First-principles data

| formula | space group | system | functional | remark | result |
|---|---|---|---|---|---|
| gas-phase F⁺ formation via e⁻ + C2F5CH=CH2 → F⁺ + CF3CFCHCH2 + 2e⁻ | - | parent molecule: 3,3,4,4,4-pentafluoro-1-butene | r2SCAN-D4//ωB97X-D3(BJ) | - | thermochemical threshold energy at 0 K 21.69 eV |
| dissociative attachment process e + CuHF → F + CuH⁻ in the gas phase | - | - | ωB97M-V//ωB97X-D3(BJ) | not checked against measurements | thermochemical threshold energy at 0 K 3.02 eV |
| TiSi2 (titanium disilicide) | Fddd | randomly distributed N interstitials, defect-to-lattice-site ratio 11.9:100 | r2SCAN on PBEsol geometries | a cell changed shape, which a film might not allow | rough share of the projected density of states at the Fermi level (on Ti) 78 %; rough share of the projected density of states at the Fermi level (on Si) 18 %; rough share of the projected density of states at the Fermi level (on N) 4 % |
| otherwise hydrogen-terminated 4H-SiC(000-1) surface | - | reaction H(g) + SiH2Cl* → SiH2* + HCl(g) (abstraction by a radical) at a surface C atom, with H bound to one C next to the site, in a cell of 0.98 nm² | r2SCAN+rVV10 | its k-points omit Γ, so the gap may be too wide | highest occupied level of the slab (before the step, relative to vacuum) -4.84 eV; lowest unoccupied level of the slab (before the step, relative to vacuum) -1.60 eV; highest occupied level of the slab (after the step, with any gaseous product gone, relative to vacuum) -4.59 eV |
| amorphous In-Ga-Zn oxide (In:Ga:Zn = 3:1:1) | - | Zn atom (neighbours O at 1.94, 2.00 and 2.00 Å; H at 1.93 Å; nearest metal In at 3.09 Å; 1.93 Å from the defect) at an O vacancy holding one H (charge +1; as H on metal; the missing O was bonded to 2 In and 2 Zn; nearest metals Zn at 2.0 Å, In at 2.1 Å, In at 2.4 Å, Zn at 2.6 Å and Zn at 3.1 Å) | r²SCAN | not checked against measurements; a learned potential made the glass; without the cell's charged background, about 0.2 eV higher per unit of positive charge; with the core hole its sign may differ | initial-state Zn 1s binding-energy shift (relative to its element's mean in the defect-free film) 0.53 eV; initial-state Zn 1s binding-energy shift (relative to the same atom without the defect) 0.68 eV |
| an isolated pair of neutral H and Br atoms | - | lowest electronic state found, positive if the Br end is positive | scalar-relativistic r2SCAN | - | dipole moment (0.25 Å apart) -0.22 D; dipole moment (0.3 Å apart) -0.28 D; dipole moment (0.35 Å apart) -0.35 D; dipole moment (0.4 Å apart) -0.44 D; dipole moment (0.45 Å apart) -0.53 D; dipole moment (0.5 Å apart) -0.61 D |
| 3C-SiC (F-43m) with P on 1.56% of the C sites (7.6×10²⁰ cm⁻³) | - | periodic array of neutral dopants, at the undoped r2SCAN lattice, no spin-orbit coupling | HSE06 on r2SCAN geometries | not checked against measurements | band velocity relative to the undoped band's (corrected for the array's band folding, at the Fermi surface) 1.01; spectral weight kept by the unfolded band (at the Fermi surface) 95 %; share of the band on P (at the Fermi surface) 1.9 %; share of the band on the replaced atom before doping (at the Fermi surface) 0.4 % |
| beta-trisilicon tetranitride | - | Sc replacing Si, charge state -1, free-carrier scattering neglected, defect concentration 1 × 10²⁰ cm⁻³, directionally averaged | r2SCAN + T-matrix and Boltzmann transport | this method missed its lab check on dopants that give free carriers; the defect's scattering is probably a little low; this method makes the pure crystal's conductivity far too high | lattice thermal conductivity at 300 K (with only the defect's force-constant change) 89.9 W/(m K) |
| gaseous SiOCl2 | - | name: dichlorooxosilicon | binary-encounter-Bethe (BEB) theory on Hartree-Fock orbitals with an ωB97M-V threshold | not checked against measurements | total electron-impact ionization cross section at 100 eV 9.48 Å²; total electron-impact ionization cross section at 200 eV 7.59 Å²; total electron-impact ionization cross section at 500 eV 4.47 Å²; total electron-impact ionization cross section at 1000 eV 2.71 Å² |
| bare Ru(0001) | - | reaction [C6H17NSi2]H* + Ru(EtCp)2 → [C6H17NSi2]Ru(EtCp)* + EtCpH (Ru(EtCp)2 = bis(ethylcyclopentadienyl)ruthenium) at a full inhibitor layer of hexamethyldisilazane (bound by SiMe3(NHSiMe3) → Si2C6H18N* + ½ H2; 1.9 per nm²), less one molecule per cell,, 1.57 nm² cell | r2SCAN+rVV10 | other bonds change too | Bader charge of the reacting N atom at the transition state -2.02 e; Bader charge of the reacting H atom at the transition state 0.30 e; Bader charge of the reacting Ru atom at the transition state 0.78 e; Bader charge of the reacting C atom at the transition state -0.17 e |
| a single Nb adatom on two layers of pseudomorphic Nb on Ta(110) | - | - | transition-state theory on RPBE with r2SCAN+rVV10's prefactor | not checked against measurements; functionals disagree on its spin; the added element's arrangement is assumed | rate per path of hopping in the easiest direction (25 °C) 2e+08 s⁻¹; rate per path of hopping in the easiest direction (100 °C) 1.2e+09 s⁻¹; rate per path of hopping in the easiest direction (250 °C) 9.7e+09 s⁻¹; rate per path of hopping in the easiest direction (400 °C) 3.1e+10 s⁻¹ |
| clean Si(001)-2x1 | - | reaction SiH4(g) → SiH3* + H* (dissociative adsorption; SiH3 goes to the Ge atom and H to the Si atom) at neighbouring atoms of two dimers in one row (bare Si and bare Ge), surface cell area 2.36 nm² | RPBE//r2SCAN+rVV10 | not checked against measurements; a state with two lone dangling bonds may have a lower, spin-polarized form | reaction energy (from the separated reactants to the product) -1.00 eV |
| a free-standing (100) film of 6 cation layers cut from polar orthorhombic (Pca21) ZrO2 | - | polar axis c, 1×2 cell, bare, doped with 2 Y for Zr and 1 O vacancy per 51 Å² cell, dopants in the middle layers | r2SCAN on r2SCAN+rVV10 geometries | not checked against measurements; the doped film is only metastable | solution energy (taking up bixbyite Y2O3 and giving off monoclinic ZrO2) 0.658 eV per Y; magnitude of the change on doping in the vacuum-level step 0.33 eV |
| gas-phase reaction Zr(NMe2)4 + NH3 → Zr(NH2)(NMe2)3 + HNMe2 | - | - | transition-state theory on PBE0-D3(BJ) | not checked against measurements; the saddle lies below the separated products; the barrier from the reactants' complex may be much higher | log10 of the rate per molecule in s⁻¹ under 100 Pa of the co-reactant (200 °C) 0.7; log10 of the rate per molecule in s⁻¹ under 100 Pa of the co-reactant (300 °C) 1.0; log10 of the rate per molecule in s⁻¹ under 100 Pa of the co-reactant (400 °C) 1.2 |
| gas-phase dissociative electron attachment e⁻ + MoCl2(OEt) → MoCl2 + OEt⁻ | - | - | r2SCAN-D4//ωB97X-D3(BJ) | not checked against measurements | thermochemical threshold energy at 0 K 2.29 eV |
| aqueous cleavage of the Si-O bond of Si(OH)3-OSO2OH (a cluster model of SiO2 in sulfuric acid) by water | - | associative pathway in pure water, 3 extra explicit H2O | ωB97M-V/SMD//B3LYP-D4 | this method missed its lab check; the change with temperature is unreliable | Gibbs energy barrier at 80 °C (largest rise from the reactants or any minimum reached first) 38.6 kJ/mol; log10 of the Eyring rate per bond in s⁻¹ (80 °C, in pure water) 7.2; Gibbs energy barrier at 160 °C (largest rise from the reactants or any minimum reached first) 40.2 kJ/mol; log10 of the Eyring rate per bond in s⁻¹ (160 °C, in pure water) 8.1 |
| Pb on Se's site in free-standing monolayer 2H-WSe2 | - | - | r2SCAN+rVV10 | such values missed their lab check | transition level above valence band (-1/-2) 2.15 eV; transition level below conduction band (-1/-2) -0.45 eV; transition level relative to the vacuum level (-1/-2) -3.19 eV |
| aqueous [Sn(HPO4)(OH)2]²⁻ | - | trigonal pyramidal, singlet, ligand bound by 1 phosphoryl O, protonated at phosphoryl O; ligand, in any protonation state: phosphate | B3LYP-D4/C-PCM with no outer waters | - | highest harmonic wavenumber 3788 cm-1 |
| non-crystalline In2O3 | - | O atom (bonded to 3 In; 3.86 Å from the defect) at an O vacancy holding one H (charge +1; as H on metal; the missing O was bonded to 3 In; nearest metals In at 2.1 Å, In at 2.3 Å, In at 3.1 Å, In at 3.7 Å and In at 3.9 Å) | r²SCAN | such values missed their lab check; a learned potential made the glass; includes a lasting rearrangement of the glass | quadrupole coupling C_Q of ¹⁷O 3.86 MHz; field-gradient asymmetry η 0.34 |
| zinc-blende gallium monoarsenide | F-43m | B replacing As, μi = μi(pure element) for every species | rev-vdW-DF2 with HSE06 band edges | not checked against measurements | formation energy with Fermi level in mid gap 1.91 eV; most stable charge with Fermi level in mid gap -2 e |
| substrate-free Hf0.5Zr0.5O2 film with a thickness of 8 cation layers, cut parallel to the (011) plane of the polar Pca21 crystal | - | polar axis c, Hf and Zr in alternate planes, at -1.5% biaxial strain, with 1 × (OH⁻ added on the positive face and H⁺ added on the negative face) per 36 Å² cell | r2SCAN+rVV10 | not checked against measurements | mean bond length in cation layer 7 (counted from the polarization's positive face) 2.135 Å; mean bond length in cation layer 8 (counted from the polarization's positive face) 2.082 Å |
| monoclinic HfO2 | P21/c | interstitial Ir, net spin 1 μB at charge 0 and 0 μB at charge -1, in a metastable form at charge -1 | DD-r2SCAN | one charge is never the lowest (negative U); such values missed their lab check | relaxation energy (charge 0, from the geometry of charge -1) 1.38 eV; Huang Rhys factor (charge 0, from the geometry of charge -1) 46; effective phonon energy (charge 0, along the 0/-1 configuration coordinate) 25 meV; relaxation energy (charge -1, from the geometry of charge 0) 1.43 eV; Huang Rhys factor (charge -1, from the geometry of charge 0) 45; effective phonon energy (charge -1, along the 0/-1 configuration coordinate) 27 meV |
| amorphous In-Zn-O with In:Zn = 1:2 | - | O atom (bonded to 1 In and 3 Zn at 1.96 to 2.15 Å), quenched, defect-free, sample ID 1 | HSE06 on r2SCAN geometries | such values missed their lab check; a learned potential made the glass | quadrupole coupling C_Q of ¹⁷O -1.49 MHz |
| a-InGaZnO4 cooled at a rate of 3 × 10¹² K/s | - | O atom (neighbours Ga at 1.87 Å (which has 4 O), Zn at 1.97 Å (4 O), Zn at 2.00 Å (4 O), In at 2.20 Å (6 O)), quenched, defect-free, sample ID 7 | r²SCAN | not checked against measurements; a learned potential made the glass | initial-state O 1s binding-energy shift (relative to its element's mean in the defect-free film) 0.30 eV |